Calculated properties

r2SCAN+rVV10 gives a 2-atom Cu cluster on bare α-Al2O3(0001) (lowest flat-lying form) (remark: the flat form isn't level) a shortest Cu-Cu distance within the cluster of 2.26 Å, a shortest distance to a surface O atom of 1.98 Å, a net Bader charge on the cluster of -0.01 e, a net Hirshfeld spin moment on the cluster of 0.0 μB and an adhesion energy against the free cluster frozen in this shape (positive if bound) of 2.51 eV.

ωB97M(2)//PBE0-D3(BJ) gives the gas-phase reaction Nb(OMe)5 + NH3 → Nb(NH2)(OMe)4 + MeOH (remark: not checked against measurements) a reaction enthalpy at 298 K of 49.5 kJ/mol.

RPBE//rev-vdW-DF2 predicts that the reaction SiBrCH3* → SiCH3* + Br* on Si-terminated C49-TiSi2(021) (axes a < c < b) (remark: not checked against measurements) has a reaction energy (each species adsorbed separately) of -0.57 eV.

ωB97M-V/SMD//B3LYP-D4 predicts that Sc-N bond breaking by H2O in the water-solvated Sc(OH)2(H2O)-NHSc(OH)2(H2O) cluster model of ScN (extra explicit H2O: 3, medium: pure water, reaction: hydrolysis) (remark: this method missed its lab check; includes the metal's uptake of water; the metal may hold too few waters; forms with a further bridge, which can be much lower, were left out) has a Gibbs energy of the reactant complex relative to the separated reactants (25 °C) of -69.1 kJ/mol, a Gibbs energy of the transition state relative to the separated reactants (Sc-N breaks and H transfer, 25 °C) of -12.3 kJ/mol and a Gibbs energy of the product complex relative to the separated reactants (25 °C) of -107.2 kJ/mol.

optB88-vdW//rev-vdW-DF2 gives the reaction of adsorbed Zn(C2H5) with adsorbed H to form adsorbed Zn and adsorbed C2H6 on Ni(111) (remark: the same calculation in rev-vdW-DF2 missed its lab check) an activation barrier from the separately adsorbed reactants of 1.44 eV.

HSE06-D3(BJ)//r2SCAN+rVV10 gives the ligand transfer F* + TiCl4 → Cl* + TiFCl3, which hands Cl to a top Hf atom (originally bonded to 5 F and 3 O) on fluorinated m-HfO2(-111) with 18.3 F/nm² (cell area 1.31 nm²) (remark: not checked against measurements; the ligand ends on another atom; the starting site has a lower form; the surface is metastable, as it has a lower form) a reaction energy (from the separated reactants to the separated products) of 0.01 eV and a desorption energy of the gaseous product of 0.48 eV.

r2SCAN meta-GGA gives an O atom (bonded to 4 In; 3.72 Å from the defect) at an O vacancy holding one H (charge +1; as H on metal; the missing O was bonded to 4 In; nearest metals In at 2.2 Å, In at 2.2 Å, In at 2.5 Å, In at 3.1 Å and Zn at 3.4 Å) in amorphous In-Ga-Zn oxide (In:Ga:Zn = 10:1:1) (remark: such values missed their lab check; a learned potential made the glass) a quadrupole coupling C_Q of ¹⁷O of -1.25 MHz and a field-gradient asymmetry η of 0.86.

RPBE//rev-vdW-DF2 gives the elementary step CHOH* + * → COH* + H* on Mo(110) an activation barrier from the adsorbed reactant of 0.05 eV.

r2SCAN with a full core hole predicts that the mean spectrum of 8 random O atoms in a-InGaZnO (In:Ga:Zn = 4:2:3) (quenched structure 1, no defects, broadening of 1 eV, energy axis shifted so the ZnO peak matches experiment) (remark: not checked against measurements; a learned potential made the glass) has a peak cross-section of the O K-edge absorption (1st of 2 peaks) of 0.94 Mb and a peak cross-section of the O K-edge absorption (2nd of 2 peaks) of 0.70 Mb.

RPBE//rev-vdW-DF2 gives IrCl(CO)2* → IrCl(CO)* + CO* on Al/Ir-terminated IrAl(110) (remark: the barrier may be too low, as DFT didn't follow the whole path) an activation barrier from the adsorbed reactant of 0.11 eV.

HSE06-D3(BJ)//r2SCAN+rVV10 gives the reaction Al* + 3 F* + 2 CH3CN(g) → Al vacancy + AlF3(CH3CN)2(g) at a top Al atom (originally bonded to 5 F) on 5-coordinate surface site on α-AlF3(01-12) (cell area 1.92 nm²) (remark: not checked against measurements) an overall reaction energy per atom removed of 3.39 eV.

ωB97M-V without VV10//ωB97X-D3(BJ) predicts that gaseous Ru(CO)4(NH3) (name: amminetetracarbonylruthenium) has a dipole moment of 5.22 D.

rev-vdW-DF2 predicts that scission of ScCl* into Sc* and Cl* on an Al3Sc(111) surface exposing both Al and Sc (remark: the saddle has no imaginary mode on a rigid slab) has a Sc-Cl distance in the transition state (breaking bond) of 4.44 Å, a net Bader charge on the adsorbate in the transition state of 0.07 e and a zero-point correction to the forward barrier of -0.01 eV.

LC-ωPBE-D3(BJ)/SMD//B3LYP-D4 gives the aqueous oxidation of the Si-Si bond of SiH-Si at a corner of a ten-atom cage cut from silicon and capped with H, as on a (111) face (a cluster model of silicon) by HO2⁻ (microsolvated by 3 additional H2O, c(etchant) = 1 mol/L, oxidation in multiple steps) (remark: this method missed its lab check) a Gibbs energy of the reactant complex relative to the separated reactants (25 °C) of 31.3 kJ/mol, a Gibbs energy of the first transition state relative to the separated reactants (Si-O forms, 25 °C) of 39.6 kJ/mol, a Gibbs energy of the intermediate relative to the separated reactants (with the bond whole, 25 °C) of 29.7 kJ/mol, a Gibbs energy of the second transition state relative to the separated reactants (Si-O forms, Si-Si breaks and O-O breaks, 25 °C) of 71.7 kJ/mol and a Gibbs energy of the product complex relative to the separated reactants (25 °C) of -444.0 kJ/mol.

r2SCAN meta-GGA predicts that H_O in low-density a-InGaZnO4 (5.24 g/cm³) (q = 0, H–Ga = 1.61 Å, nearest O at 2.77 Å from H) (remark: a learned potential made the glass) has a Bader charge of H of -0.49 e.

harmonic transition-state theory on RPBE//rev-vdW-DF2 predicts that Ta(CH3)2Cl* → Ta(CH3)2* + Cl* on the Al-terminated Al3Ta(110) surface has a log10 of the forward rate constant in s⁻¹ (200 °C) of 9.0, a log10 of the forward rate constant in s⁻¹ (300 °C) of 9.8, a log10 of the forward rate constant in s⁻¹ (400 °C) of 10.3 and a log10 of the backward rate constant in s⁻¹ (300 °C, per site at unit coverages) of 8.1.